Calculated properties

We ran r2SCAN meta-GGA on an O atom (bonded to 3 In and 1 Ga; to 4 In without the defect; 1.91 Å from the defect) at an O vacancy (charge +2; the missing O was bonded to 1 In and 2 Ga; nearest metals In at 2.3 Å, Ga at 2.3 Å, Ga at 2.4 Å, In at 2.9 Å and In at 3.4 Å) in amorphous InGaZnO_x (In/Ga/Zn molar ratio 3/2/1) (remark: not checked against measurements; a learned potential made the glass; includes a lasting rearrangement of the glass; without the cell's charged background, about 0.2 eV higher per unit of positive charge; with the core hole its sign may differ) and found that its initial-state O 1s binding energy relative to the average for oxygen in the defect-free film is 0.57 eV and its initial-state oxygen 1s core-electron binding energy minus that of the same atom without the defect is 0.67 eV.

We ran r2SCAN meta-GGA on an isolated 2.97 nm thick (112) slab of Al3Ti (titanium trialuminide) (I4/mmm, tetragonal) (D0₂₂ structure, 13 atomic layers, 300 K, current along [11-1]) (remark: not checked against measurements; magnetic here, unlike the bulk, perhaps spuriously; functionals differ widely on its moments) and found that its G_ball/W (ΔE_F = -0.2 eV) is 16.1 G₀/nm, its G_ball/W (ΔE_F = -0.1 eV) is 14.9 G₀/nm, its G_ball/W (ΔE_F = +0.1 eV) is 13.0 G₀/nm and its G_ball/W (ΔE_F = +0.2 eV) is 11.6 G₀/nm.